Simulation summary

Within HSE06, the K_Si defect in zinc-blende carborundum is found to have a nearest-neighbour distance dNN of K (neighbour: C), charge +1 of 2.33 Å, a potassium displacement from the lattice site in the +1 charge state of 0.04 Å, a nearest-neighbour distance dNN of K (neighbour: C), charge 0 of 2.32 Å, a potassium displacement from the lattice site in the 0 charge state of 0.02 Å, a nearest-neighbour distance dNN of K (neighbour: C), charge -1 of 2.28 Å and a potassium displacement from the lattice site in the -1 charge state of 0.24 Å.